Simulation summary

Task: estimate the HSE06 hybrid DFT result for N_O in amorphous In-Zn oxide (In:Zn = 1:2) (remark: a learned potential made the glass; not checked against measurements, and a related check on crystals missed; a single hole may be bound too weakly).
Answer: σ of ε(+1/0) over sites 0.33 eV, σ of ε(0/-1) over sites 0.31 eV, width (standard deviation) of the distribution over sites of VBM-referenced (+1/0) transition levels 0.35 eV and width (standard deviation) of the distribution over sites of VBM-referenced (0/-1) transition levels 0.35 eV